At the r²SCAN+rVV10 level, As1 Ca4 I1 Se2 (space group P2/m) shows an effective hole mass parallel to b of 0.24 m_e, a hole mass along an axis tilted 15° from [101] of 1.7 m_e and a hole mass along an axis tilted 15° from [10−1] of 2.5 m_e.
According to r²SCAN, Cr1 Ir5 V4 (space group P4/mmm) has an electronic density of states N(EF) with SO coupling of 0.99 per eV per atom and an atomisation energy per atom including spin-orbit effects of 5.89 eV/atom.
According to r²SCAN, P1 Sb1 Sc4 Te2 (space group P2/m) has an electron occupation of the 3p subshell per phosphorus atom of 4.1, a DOS-weighted average of E − EF over occupied P 3p states of -3.53 eV, an electron occupation of the 5s subshell per tellurium atom of 1.7, a DOS-weighted average of E − EF over occupied Te 5s states of -12.31 eV, an electron occupation of the 5p subshell per tellurium atom of 4.7 and a DOS-weighted average of E − EF over occupied Te 5p states of -3.93 eV.
According to r²SCAN+rVV10, Br10 Ni1 Sm6 (space group P-1) has a distance between the nearest samarium and nickel atoms of 2.66 angstrom and a distance between the nearest samarium and bromine atoms of 2.85 angstrom.
At the HSE06 level, BaMn2(PO4)2 (space group C2) shows a magnitude of the largest Mn magnetic moment within atomic spheres of 4.14 Bohr magnetons.
At the GW (G0W0@r²SCAN) level, F14 Sr4 Zn3 (space group P-62m) shows a calculated electronic band gap of 9.4 eV.
At the r²SCAN+rVV10 level, Au1 Bi6 Pd3 Sb2 (space group R-3) shows an electronic density of states N(EF) with SO coupling of 0.41 per eV per atom.
At the r²SCAN level, Mg2 Ni1 Pt1 (space group I4/mmm) shows a heat of formation of -0.5 eV/atom.
At the r²SCAN+rVV10 level, NaGaBr3 (space group P21/m) shows an electron effective mass mn* (density of states) of 1.1 m_e, an effective conduction band density of states (300 K) of 2.8e+19 cm^-3, a splitting between the lowest and second-lowest conduction bands of 0.48 eV, a hole effective mass of 3.5 m_e, a mh* (DOS) of 6.4 m_e and a valence band effective density of states Nv at room temperature of 4e+20 cm^-3.
According to r²SCAN+U, F6 Mn1 Sr1 (space group P-31c) has a site-averaged Mn spin moment (incl. induced contributions) of 3 Bohr magnetons.
According to r²SCAN+rVV10 shifted to the HSE06 gap, PdH2I4 (space group P-1) has a calculated absorption onset relative to the band gap of 0.39 eV, a direct-transition absorption onset at α = 10 × 10⁴ cm⁻¹ of 2.58 eV, a 589 nm absorption coefficient due to k-conserving transitions of 1.3 per μm and a theoretical maximum power conversion efficiency of a 0.5 μm thick solar cell from direct absorption of 14.8 %.
According to r²SCAN, Cu5 La1 (space group F-43m) has a CIELAB lightness of 80, a CIE a* of -1, a CIELAB b* of 6 and a CIELAB chroma of 6.
At the r²SCAN level, Ba2 La1 O6 Ta1 (space group Fm-3m) shows an electron occupation of the 5d subshell per tantalum atom of 2.4, an occupied Ta 5d band centre relative to the VBM of -3.07 eV, an electron occupation of the 2p subshell per oxygen atom of 5.0 and an occupied O 2p band centre relative to the VBM of -1.55 eV.
According to r²SCAN+rVV10 shifted to the HSE06 gap, Ga1 In1 Se1 Te1 (space group P3m1) has a refractive index perpendicular to the c axis at 589 nm of 3.29 and a n (E ∥ c, λ = 589 nm) of 3.63.
At the r²SCAN level, HfTi2Rh3 (space group P4/mmm) shows a CIELAB lightness of 76, a CIE a* of 1, a CIELAB b* of 3 and a CIELAB chroma of 4.
According to r²SCAN, Co1 Ge2 Pr1 (space group Cmcm) has a heat of formation of -0.6 eV/atom.